Ru(Me-amd)2(CO)2 adsorbed on Ru(0001) precovered with 23.9 B per nm², 1.59 nm² cell, Me-amd: N,N'-dimethylacetamidinate / RPBE//rev-vdW-DF2 (remark: the same calculation in rev-vdW-DF2 missed its lab check on clean surfaces; the surface itself rearranges; the search may have missed a lower arrangement of the layer) / E_ads (negative if bound): -0.61 eV
MoBr4 on the (110) surface of molybdenum precovered with 10.7 silicon atoms per nm², slab area 1.12 × 10⁻¹⁴ cm² per cell / optB88-vdW//rev-vdW-DF2 (remark: the same calculation in rev-vdW-DF2 missed its lab check on clean surfaces) / E_ads (negative if bound): -2.45 eV
Ni(acac)2 adsorbed on Al/Ni-terminated NiAl(110) precovered with 11.0 H per nm², 1.64 nm² cell, acac: acetylacetonate / rev-vdW-DF2 (remark: this method missed its lab check on clean surfaces) / E_ads (negative if bound): -1.71 eV / adsorption energy penalty vs. the clean surface (positive = weaker binding): 0.06 eV
Rh(EtCp)(chd) adsorbed on Rh(111) precovered with 7.6 O per nm², 1.57 nm² cell, chd: 1,3-cyclohexadiene / optB88-vdW//rev-vdW-DF2 (remark: the same calculation in rev-vdW-DF2 missed its lab check on clean surfaces; the layer rearranges into a lower form than its reference; includes a transfer of charge that depends on the cell, and is probably overstated; the layer has a lower arrangement that the search missed; the search may have missed a lower arrangement of the layer) / E_ads (negative if bound): -1.52 eV
SiH2Cl2 adsorbed on Ru/Si-terminated CsCl-type RuSi(110) precovered with 6.2 CO per nm², slab area 0.97 × 10⁻¹⁴ cm² per cell / RPBE//rev-vdW-DF2 (remark: the same calculation in rev-vdW-DF2 missed its lab check on clean surfaces) / E_ads (negative if bound): 0.30 eV
single nitrogen atom adsorbed on the clean β-Si3N4(10-10) surface, θ = 0.76 nm⁻² / HSE06-D3//r2SCAN+rVV10 (remark: not checked against measurements; a bond of the surface opens) / adsorption energy E_ads (negative = exothermic): -3.69 eV / adsorption energy referenced to half a gas-phase N2 molecule: 1.22 eV
Pt(MeCp)Me3 adsorbed on fluorinated bixbyite In2O3(111), with 3.4 bridging F per nm², coverage 0.56 per nm², intact / HSE06-D3//r2SCAN+rVV10 (remark: not checked against measurements) / adsorption energy E_ads (negative = exothermic): -1.30 eV
Si2H6 on CoSi(100), Co/Si-terminated, precovered with EtCp at 1.9 nm⁻², slab area 1.56 × 10⁻¹⁴ cm² per cell / optB88-vdW//rev-vdW-DF2 (remark: the same calculation in rev-vdW-DF2 missed its lab check on clean surfaces; it may split as it lands) / E_ads (negative if bound): -2.25 eV
Al(CH3)3 on Al/Rh-terminated RhAl(110) with 5.9 preadsorbed Cl atoms/nm², slab area 1.01 × 10⁻¹⁴ cm² per cell / optB88-vdW//rev-vdW-DF2 (remark: the same calculation in rev-vdW-DF2 missed its lab check on clean surfaces; the layer rearranges into a higher form than its reference, and a lower one may exist) / E_ads (negative if bound): -0.85 eV / adsorption energy penalty vs. the clean surface (positive = weaker binding): 0.57 eV
H2O adsorbate on RhSi(011) in the MnP structure type (axis setting b < a < c), Si-terminated and precovered with 12.6 Si atoms per nm², slab area 1.58 × 10⁻¹⁴ cm² per cell / RPBE//rev-vdW-DF2 (remark: the same calculation in rev-vdW-DF2 missed its lab check on clean surfaces; the surface itself rearranges; the layer rearranges into a higher form than its reference, and a lower one may exist; the search may have missed a lower arrangement of the layer) / E_ads (negative if bound): 0.04 eV / adsorption energy penalty vs. the clean surface (positive = weaker binding): 0.30 eV
BCl3 on OH/H-terminated GaAs(110), one OH per top Ga and one H per top As, not dissociated, surface concentration 0.74E14 cm-2 / ωB97M-V//r2SCAN+rVV10 (remark: not checked against measurements; the surface is metastable, as it has a lower form; at best metastable, as a reacted form is lower in r2SCAN+rVV10) / adsorption energy E_ads (negative = exothermic): -1.81 eV
MgCp2 adsorbed on bare RuAl(110), not dissociated, surface concentration 1.00E14 cm-2 / vdW-DF2 (remark: the same calculation in r2SCAN+rVV10 missed its lab check; partly dissociated, with a bond stretched by over 18%; at best metastable, as a reacted form is lower in r2SCAN+rVV10) / adsorption energy E_ads (negative = exothermic): -1.03 eV
TiI4 on H-terminated Si(111), all top-layer Si dangling bonds capped by H, not dissociated, surface concentration 0.87E14 cm-2 / r2SCAN+rVV10 (remark: not checked against measurements) / adsorption energy E_ads (negative = exothermic): -0.42 eV